Computed values

| Formula | Symmetry | Method | Energy of formation [eV/atom] |
|---|---|---|---|
| TcAlSi | P4/nmm | r2SCAN+rVV10 | -0.68 |
| In2ZrS4Cl2 | P-3m1 | HSE06+D3 | -1.22 |
| K2AgPBr6 | Fm-3m | r2SCAN+rVV10 | -0.98 |
| Pd3Se8 | R-3 | r²SCAN | -0.23 |